{"formula": "Cl-modified Si(100) (1.7 Cl atoms/nm² added to the clean p(2×2) buckled-dimer surface)", "case": "recoil ejection of SiCl from the surface, 1.18 nm² cell, 0 K, initial velocity along the outward normal given to the whole SiCl unit, which is anchored by 3 Si-Si bonds and whose Si sits 1.93 Å below the top atom", "xc": "r²SCAN", "mean length of its Si-Si bonds to the surface (before the kick) [Å]": 2.38, "Si-Cl bond length within the group (before the kick) [Å]": 2.07, "group Bader charge q_Bader before recoil [e]": 0.00}